compound	system	theory	remark	⁷¹Ga quadrupolar coupling constant C_Q [MHz]
low-density a-InGaZnO4 model with ρ = 4.75 g·cm⁻³	Ga atom (bonded to 4 O at 1.81 to 1.90 Å), defect-free quenched configuration #4	LAK on r2SCAN geometries	such values missed their lab check; a learned potential made the glass	16.0